Simulation summary

| compound | space group | case | functional | conduction band minimum below the vacuum level [eV] |
|---|---|---|---|---|
| CuGaSeS(010) | Cc, monoclinic | top layer GaSeS, then Cu, from the bulk band edges | r²SCAN | 4.2 |